AgCu₈(0001) surface (R3̄), 12.5 Å thick film / PET-OMAD-S (machine-learned potential) / γ_surf 1.68 J/m^2
KMnTe₂(100) surface (I4̄m2), 8.5 Å thick film / vdW-DF-C09 (remark: doubtful: it includes the strain energy of another functional's geometry) / γ_surf 0.42 J/m^2
Au2Ag2SnBi (I4mm), (100) surface, 8.3 Å film / HSE06 hybrid DFT (remark: doubtful: it includes the strain energy of another functional's geometry) / γ_surf 0.67 J/m^2
Co2AlSi (P4/mmm), (110) surface, 7.6 Å film / PET-OMat-S (machine-learned potential) / γ_surf 1.71 J/m^2
SrCaMgAsSb (Cmc21), (100) surface, 9.0 Å film / DFT-LDA (remark: doubtful: it includes the strain energy of another functional's geometry) / γ_surf 0.98 J/m^2
Cu₂ZrS₃(001) surface (C2/m), 6.4 Å thick film / BEEF-vdW (remark: doubtful: it includes the strain energy of another functional's geometry) / γ_surf 0.43 J/m^2
Pd₅Zn₄Al(101) surface (P4/mmm), 9.0 Å thick film / PET-OMat-S (machine-learned potential) / γ_surf 1.42 J/m^2
Hf₂ZrC₂N(112̄0) surface (P3m1), 9.8 Å thick film / DFT-LDA (remark: doubtful: it includes the strain energy of another functional's geometry) / γ_surf 3.85 J/m^2
Ta₅W₄Pt(110) surface (P4/mmm), 4.6 Å thick film / HSE06 hybrid DFT (remark: doubtful: it includes the strain energy of another functional's geometry) / γ_surf 2.96 J/m^2
Ca4FeO5 (I4/m), (001) surface, 9.4 Å film / r²SCAN+rVV10 (remark: doubtful: it includes the strain energy of another functional's geometry) / γ_surf 0.91 J/m^2
La5Pt2 (C2/c), (001) surface, 10.8 Å film / SG4 (remark: doubtful: it includes the strain energy of another functional's geometry) / γ_surf 0.99 J/m^2
V₈Mo(101) surface (I4/mmm), 11.3 Å thick film / MACE-MPA-0 (machine-learned potential) / γ_surf 2.78 J/m^2
Ti₃GaN(100) surface (P4/mbm), 11.3 Å thick film / r²SCAN+SOC (remark: doubtful: it includes the strain energy of another functional's geometry) / γ_surf 2.22 J/m^2
VTaO4 (P21/c), (001) surface, 10.0 Å film / r2SCAN meta-GGA / γ_surf 1.47 J/m^2
IrAsTe(100) surface (Pmn2₁), 13.8 Å thick film / DFT-LDA (remark: doubtful: it includes the strain energy of another functional's geometry) / γ_surf 1.57 J/m^2
ordered GaP₀.₄Sb₀.₆(100) surface (Imm2), 4.1 Å thick film / r²SCAN+SOC (remark: doubtful: it includes the strain energy of another functional's geometry) / γ_surf 0.49 J/m^2